According to r2SCAN+U, rhombohedral KCr(CO3)2 (R-3) has a nearest-neighbour bond length d(C–O) of 1.28 angstrom, a nearest-neighbour bond length d(Cr–O) of 1.99 angstrom and a nearest-neighbour bond length d(K–O) of 2.70 angstrom.

At the DFT (r2SCAN) level, tetragonal YAg2Zn4 (I4/mmm) shows a g(EF) of 0.29 per eV per atom.

At the DFT (r2SCAN) level, tetragonal Zn6InGa2 (P4/mmm) shows a 3d-projected local density of states at the Fermi level per eV per zinc atom of 0.008, a 5s-projected local density of states at the Fermi level per eV per indium atom of 0.15, a 5p-projected local density of states at the Fermi level per eV per indium atom of 0.19, a 4s-projected local density of states at the Fermi level per eV per gallium atom of 0.087 and a 4p-projected local density of states at the Fermi level per eV per gallium atom of 0.33.

According to r2SCAN+rVV10, monoclinic TlHgSnBr5 (C2/c) has an energy above hull (E_hull) of 85 meV atom⁻¹, a cohesive energy per atom of 2.45 eV per atom, a density of 5.44 g/cm^3 and a formation enthalpy with spin-orbit coupling of -0.671 eV per atom.

At the DFT (r2SCAN) level, K2ZnP4O12 (Cc) shows an E(VB) − E(VB−1) of 0.00 eV.

At the DFT (r2SCAN) level, orthorhombic Ca8Pd3Au2 (Cmmm) shows an interband ε2 at 3 eV of 2.8 and an interband ε2 at 5 eV of 3.7.

According to DFT (r2SCAN), orthorhombic Rh5IrAl6 (Cmmm) has an interband ε2 at 0.5 eV of 17, an interband ε2 at 0.75 eV of 23, an interband ε2 at 1 eV of 22, an interband ε2 at 1.25 eV of 21, an interband ε2 at 1.5 eV of 18 and an interband ε2 at 2 eV of 14.

At the DFT (r2SCAN) level, orthorhombic K2Ag2SiS4 (Fddd) shows a principal component of the electric field gradient at the potassium site of -1.75 ×10²¹ V/m², a ηQ(K) of 0.72, an absolute value of the nuclear quadrupole coupling constant of potassium of 2.56 MHz, a highest ν_NQR(K) of 1.38 MHz, a principal component of the electric field gradient at the silver site of -20.5 ×10²¹ V/m² and a ηQ(Ag) of 0.34.